At the DFT-PBE level, YMnAl3 (Pnma) shows a largest spin moment on one atom of 1.990 μB.
At the DFT-PBE level, TaNb2BiO10 (Amm2) (remark: without LO-TO splitting) shows a highest zone-center phonon of 927 cm⁻¹.
According to DFT-PBEsol, ScAlO3 (R3m) has a calculated band gap of 4.0 eV.
According to DFT-r2SCAN, CoTi2O4 (Fd-3m) (on the lattice of CoCr2O4) has a mean distance to the nearest neighbour of 1.945 Å and a mean distance from the Ti site to its 6 nearest neighbours of 2.018 Å.
At the PET-MAD-S 1.6 (machine-learned potential) level, Mg3Zn3S5Se (P3m1) shows an elastic constant C44 of 20.73 GPa, a Poisson's ratio (Hill average) of 0.324, a longitudinal speed of sound in a polycrystal of 5.467 km/s, a transverse speed of sound in a polycrystal of 2.791 km/s and an elastic Debye temperature of 334.1 K.
At the HSE06@PBE level, Cs2TlBiI6 (Fm-3m) shows a calculated smallest direct gap of 1.778 eV.
According to LAK, HgZnBiCl (P3m1) has a density of states within about 0.2 eV of the Fermi level of 0.224 states/eV per atom and a mean Fermi velocity of 4.085 10⁵ m/s.
Measurements on unstrained SiC (3C, F-43m) find a smallest direct gap of 6.0 eV (298 K). According to HSE06@PBE, 4H-SiC (P6_3mc) (+2.4% shear strain between [11-20] and [1-100]) has a calculated smallest direct gap of 4.331 eV.
According to DFT-r2SCAN, Co2PdPt (P2_1/m) has a magnetic moment of 1.1 μB per atom.
At the DFT-PBE level, FeCoB2 (P2_1/m) (-1.6% biaxial strain in the (001) plane) shows a magnetic moment of 0.3 μB per atom.
According to DFT-PBEsol, TaC (P3m1) has a density of states within about 0.2 eV of the Fermi level of 0.456 states/eV per atom.
At the HSE06@PBE level, HfGe2Si3N8 (Pm) shows a calculated smallest direct gap of 4.031 eV.
At the r2SCAN+D3(BJ) level, Sn2GeSiO8 (P2/m) (+1.5% biaxial strain in the (001) plane) shows an electron effective mass of 0.23 electron masses.
According to DFT-PBEsol, Pb3SeTe2 (I4/mmm) has a formation energy of -0.4 eV per atom.
At the HSE06@PBE level, BaAl2ZrO6 (R32) (at 8 GPa) shows a calculated band gap of 5.0 eV.
According to DFT-PBE, In4GaAl2P7 (R3m) (at 0.5 GPa) has a hole mass (harmonic mean over directions) of 0.210 m_e.